crystal, symmetry, functional, remark, formation energy [eV/atom]
HfTi2Zn3, P4/mmm, LDA, doubtful: it includes the strain energy of another functional's geometry, -0.21
LaPdPt2Si2, P-3m1, PET-OMAD-S (machine-learned potential), -, -1.03
Ga5InSr2Zn2, C2, PBEsol, -, -0.40
Au2Y3Zn, P4/mmm, PBEsol, -, -0.70
Ag2Al2La, P4/nmm, r2SCAN, -, -0.38
PdSe4Sn, P2/m, TM, doubtful: it includes the strain energy of another functional's geometry, -0.36
Au5Mg3PdZn3, Imm2, SevenNet-0 (machine-learned potential), doubtful: it relaxed to a cell whose proportions differ from the given one's by over 8%, -0.47
Sb4Sc3BiSe6Te6, Pm, rev-vdW-DF2, -, -0.69
Ta16Cu2Au2AlGa3, I422, PET-MAD-S 1.6 (machine-learned potential), -, -0.14
GaHg3I3In2Te3, P31m, rVV10, -, -0.39
SiGeS2Se2, P21, rev-vdW-DF2, -, -0.43
RhRu5Ta2, Amm2, PBEsol, -, -0.24